DFT results

According to r2SCAN, harmonic, BrIn in Fm-3m, no. 225 has a lowest optical phonon at Γ (negative if imaginary) by r2SCAN of 44 cm⁻¹, a highest phonon at Γ without the LO shift by r2SCAN of 44 cm⁻¹, a lowest phonon among the waves that double the cell (negative if imaginary) by r2SCAN of -48 cm⁻¹, a most imaginary phonon (negative, or 0 if there is none) by r2SCAN of -48 cm⁻¹ and a top of the phonon spectrum by r2SCAN of 114 cm⁻¹.
At the r2SCAN, harmonic level, As4Ga3Li3O12 in I-43d, no. 220 shows a lowest optical phonon at Γ (negative if imaginary) by r2SCAN of 50 cm⁻¹, a highest phonon at Γ without the LO shift by r2SCAN of 772 cm⁻¹, a lowest phonon among the waves that double the cell (negative if imaginary) by r2SCAN of 35 cm⁻¹, a most imaginary phonon (negative, or 0 if there is none) by r2SCAN of 0 cm⁻¹, a top of the phonon spectrum by r2SCAN of 773 cm⁻¹ and a mean phonon frequency by r2SCAN of 361 cm⁻¹.